DFT results

hafnium nitride (HfN) in P6_3/mmc, (10-10)-oriented surface, film thickness 8.1 Å; DFT (PBEsol); density of states within about 0.2 eV of the Fermi level 0.350 states/eV per atom
SrCu2GeSe4 in Ama2; hybrid DFT (HSE06); computed widest gap near the Fermi level 1.813 eV; computed gap between filled and empty levels 1.813 eV
chromium cobalt gallium sulfide (Cr4CoGaS8) in F-43m, Bi-on-S substitution (next to 1 Co and 3 Cr), 1 of 32 replaced; hybrid DFT (HSE06) (remark: doubtful); computed widest gap near the Fermi level 0.713 eV; computed gap between filled and empty levels 0.713 eV
Y4RuIr intermetallic in C2/c, neutral Y vacancy (12-fold site), 24-atom host supercell; DFT (PBEsol); density of states within about 0.4 eV of the Fermi level 0.748 states/eV per atom
barium niobium iron oxide (Ba3NbFe2O9) in P-3m1, neutral Fe vacancy, 30-atom host supercell; r²SCAN+rVV10 (remark: doubtful: the average over energy may be far from the value at the Fermi level itself, and can even change the other way); density of states within about 0.4 eV of the Fermi level 0.137 states/eV per atom; spin polarisation near the Fermi level 41.57 %
wurtzite InAs in P6_3mc; hybrid DFT (HSE06); formation energy -0.35 eV per atom; vs observed: InAs (ZnS type, F-43m): formation enthalpy -57.7 kJ/mol (298 K)
ordered Mg2In2.5Ga0.5 in P4/mmm, Ge-on-Ga substitution, 1 of 4 replaced; PET-OMat-S (machine-learned potential); substitution energy 0.26 eV
ordered CaPtSi0.5Ge0.5 in P2_1; rev-vdW-DF2 (remark: doubtful: it includes the strain energy of another functional's geometry); energy of mixing from CaPtSi and CaPtGe in the P213 structure -3.178 meV/atom
Mg6RhAg2 in P-3m1, neutral Rh-on-Ag antisite, 36-atom cell, from the pure elements; SevenNet-l3i5 (machine-learned potential); formation energy -0.86 eV
AcLaS4 in Cm, (010) surface, 10.3 Å film; hybrid DFT (HSE06); surface energy 0.56 J/m²
Ta5Nb2MoC8 in C2/m, W substituting for Nb, 1 in 4; r²SCAN+D3(BJ) (remark: doubtful: it includes the strain energy of another functional's geometry); substitution energy 1.81 eV
Zr3SnN in Cmcm, Ge substituting for Sn, 1 in 6; hybrid DFT (HSE06); substitution energy -0.53 eV
Ti5Pt3 intermetallic in P-4m2, Co-on-Pt substitution (12-fold site), 1 of 12 replaced; r²SCAN+rVV10; substitution energy 1.97 eV
sodium indium selenide (NaInSe2) in R-3m, Hg-on-In substitution, 1 of 7 replaced; DFT (PBEsol) (remark: doubtful: the moment doesn't fit the electron count, so bands are partly filled on this k-mesh); net spin moment of the cell 0.853 μB; largest spin moment on one atom 0.063 μB
CePd2Al3In5 in Cm; rVV10; density of states within about 0.4 eV of the Fermi level 0.660 states/eV per atom; spin polarisation near the Fermi level 45.67 %; largest spin moment on one atom 0.913 μB
Ta4Mo3 intermetallic in R-3m, (0001)-oriented surface, film thickness 13.1 Å; optB88-vdW (remark: doubtful: it includes the strain energy of another functional's geometry); surface energy 2.95 J/m²
CaZrCu2 intermetallic in P4/mmm, neutral Cu vacancy, 32-atom simulation cell, with respect to the elemental phases; hybrid DFT (HSE06) (remark: doubtful: it includes the strain energy of another functional's geometry); formation energy 0.97 eV
La3PAs2 in Immm, (001)-oriented surface, film thickness 12.9 Å; HSEsol (remark: doubtful: this k-mesh is coarse for a metal); ionization energy 3.66 eV
TaW6Mo intermetallic in P4/mmm, Hf-on-Ta substitution, 1 of 4 replaced; hybrid DFT (HSE06); density of states within about 0.4 eV of the Fermi level 0.312 states/eV per atom
Sc6IrAg5 in C2/m, neutral Ag vacancy (site 1 of 3), 36-atom cell, from the pure elements; optPBE-vdW (remark: doubtful: it includes the strain energy of another functional's geometry); formation energy 1.02 eV
Hf2Ti3Rh in R-3m, neutral Hf vacancy, 24-atom cell; DFT (r2SCAN); density of states within about 0.4 eV of the Fermi level 1.244 states/eV per atom
FeCoNiAl intermetallic in F-43m; PBEsol+DMFT; largest lasting moment of a d shell in the paramagnet 2.455 μB; largest instantaneous moment of a d shell 2.683 μB
cobalt platinum telluride (Co2PtTe4) in Fd-3m, neutral Pt vacancy, 28-atom host supercell; DFT (r2SCAN); density of states within about 0.4 eV of the Fermi level 0.420 states/eV per atom
SnGeTe3, Al-on-Ge substitution in a sheet, 1 of 6 replaced; r²SCAN+SOC (remark: doubtful: the average over energy may be far from the value at the Fermi level itself, and can even change the other way); density of states within about 0.4 eV of the Fermi level 0.376 states/eV per atom